DFT results

compound  symmetry  method  remark  energy of mixing ΔE_mix (reference states: La₂NiZnC and La₂NiZnB, both in space group P4/mmm) [meV atom⁻¹]
La₄Ni₂Zn₂BC  I4/mmm, no. 139  optB86b-vdW  doubtful: the cell and its end members may not have kept one structure  -10.34